First-principles data

| Formula | Space group | Theory | Volume [Å³ per atom] |
|---|---|---|---|
| intermetallic BaCuSn2 | Cmcm | r2SCAN | 27.4 |
| Ru2Si (ruthenium silicide) | Fm-3m | r2SCAN-L | 14.8 |